formula  space group  case  method  result
Bi1 In1 O7 Si2  C2  -  GW (G0W0@r²SCAN)  calculated min. direct gap 5.332 eV; median optical transition energy 11.19 eV
In1 Sc1 Te2  P-3m1  -  DFT-PBEsol  bulk modulus B 37 GPa
IrCo3Ru  R3m  -  mBEEF  magnetization M 1.31 μ_B/atom
Fe1 Ge2 Mn1  P4/mmm  (100) biaxial strain, ε = -1.5%  DFT-PBEsol  cell volume per atom 11.7 A^3/atom